{"compound": "SiBr3 adsorbed on the Mo(321) surface", "method": "rev-vdW-DF2", "remark": "some starts fell apart, so it may be short-lived", "shortest Br–Mo bond length between adsorbate and surface [Å]": 2.68, "d_max(Br-Si) within the adsorbate [Å]": 2.57}